triclinic Cu13 Pt2 in P-1, no. 2 by DFT (r2SCAN) → energy of formation -0.07 eV per atom
monoclinic Ba2 Ca1 O6 U1 in P2_1/c, no. 14, neutral missing U atom, 40-atom supercell by DD-r2SCANH (remark: doubtful) → theoretical widest gap near the Fermi level 3.801 eV
orthorhombic Ir1 O8 Ru3 in Immm, no. 71 by DFT-PBEsol → volume 10.3 Å³ per atom
rhombohedral Al3 Co3 Ga1 in R-3m, no. 166, neutral antisite Al on the Ga sublattice, 28-atom supercell, elemental reference states by DFT-PBEsol → defect formation energy -0.32 eV
rhombohedral Cu3 Si2 in R-3m, no. 166 by r2SCAN+D4 → theoretical band gap 0.00 eV
sodium cyanide phase III, O substituting for N, on 1 of 16 sublattice sites by hybrid DFT (HSE06) → theoretical widest gap near the Fermi level 4.622 eV, theoretical gap between filled and empty levels 1.813 eV, net spin moment of the cell 1 μB, largest spin moment on one atom 0.201 μB
rhombohedral In3 S6 Sc1 in R3, no. 146, As substituting for S (site 2 of 2), on 1 of 18 sublattice sites by vdW-DF-cx → net spin moment of the cell 0.995 μB, largest spin moment on one atom 0.285 μB
(001)-oriented orthorhombic Au1 La1 S2 surface in Pmma, no. 51, 11.5-Å-thick slab by hybrid DFT (HSE06) → mean distance to the nearest neighbour 2.553 Å, distance between the film's outermost nuclei 9.932 Å, shortest distance between two atoms 2.343 Å
(110)-oriented cubic Hg1 Tl1 surface in Pm-3m, no. 221, 5.3-Å-thick slab by r2SCAN+SOC → surface energy 0.33 J/m²
tetragonal Cr1 Mo2 N2 Ta1 in P4mm, no. 99, Nb substituting for Ta, on 1 of 4 sublattice sites by PBEsol+DMFT → largest lasting moment of a d shell in the paramagnet 1.972 μB, largest instantaneous moment of a d shell 2.587 μB
(001)-oriented tetragonal vanadium monoxide surface in P4/nmm, no. 129, 4.5-Å-thick slab by SevenNet-l3i5 (machine-learned potential) (remark: doubtful) → surface energy 0.99 J/m²
cubic Mg2 N1 Sr6 in Fm-3m, no. 225, neutral Sr interstitial, 36-atom supercell, elemental reference states by DFT (LDA) (remark: doubtful: it includes the strain energy of another functional's geometry) → defect formation energy 1.36 eV
WPd4 in R-3m, (10-11) surface, 4.8 Å film by WC → theoretical band gap 0.00 eV
(110)-oriented cubic Au2 Ba1 Ca1 surface in Fm-3m, no. 225, 5.3-Å-thick slab by DFT (LDA) (remark: doubtful) → density of states within about 0.2 eV of the Fermi level 0.602 states/eV per atom
(100)-oriented tetragonal Ag2 Hg1 Se4 Si1 surface in I-42m, no. 121, 5.8-Å-thick slab by DFT-PBEsol → theoretical band gap 1.17 eV
cubic In1 Nb15 in Pm-3m, no. 221, neutral antisite In on the Nb sublattice (site 2 of 4), 32-atom supercell by DFT (r2SCAN) → density of states within about 0.4 eV of the Fermi level 0.982 states/eV per atom